Calculated properties

compound, space group, system, functional, remark, ΔEf [eV]
LuYF6, Fm-3m, "neutral Y_i center, vs. pure elements, 32 atoms/cell", LAK, doubtful: it includes the strain energy of another functional's geometry, 1.80
YSeF, P4/nmm, "neutral Se vacancy, 24-atom cell, from the pure elements", MS-B86bl, doubtful: it includes the strain energy of another functional's geometry, 3.84
PdPtMg2, Cmmm, "neutral Pd_Pt center, vs. pure elements, 32 atoms/cell", GGA-PBEsol, -, 0.26
Sn2Sb2Se5, P-3m1, "neutral Vac_Sb center, vs. pure elements, 36 atoms/cell", rVV10, -, 1.54